Simulation summary

At the r2SCAN+rVV10 level, a surface Mo atom (bonded to 10 Mo, and to Cl of the adsorbate; level with the adsorbate-free surface's top heavy atom; one of 3 alike) beside the adsorbed product of the step SiH2Cl2 → SiH2Cl* + Cl* on pristine molybdenum (110) substrate (coverage 0.89 per nm²) (remark: the product may have lower forms) shows a minimum bond distance r_min(Mo–Mo) of 2.67 Å, a Mo-Mo bond length (max) of 3.15 Å and an interatomic distance of the Mo-Cl bond (substrate to adsorbate) of 2.57 Å.